crystal; case; method; remark; result
Mo(PhEt) adsorbed on Mo(111); PhEt: ethylbenzene; RPBE//rev-vdW-DF2; the same calculation in rev-vdW-DF2 missed its lab check; energy of formation from Mo(s), CH4(g) and H2(g) 7.48 eV
intact N2 molecule in the interstitial space of amorphous In–Ga–Zn oxide (In/Ga/Zn = 1/3/2); cavity-adjacent position occupied in the 0 charge state by molecular N2, with a 2.29 Å Zn–N bond and the second N uncoordinated by metal, ε_F at the CBM, chemical potential taken from N2 gas; HISS; "a learned potential made the glass; not checked against measurements; without dispersion; one site in one model"; defect formation energy E^f[X^q] for q = 0 1.83 eV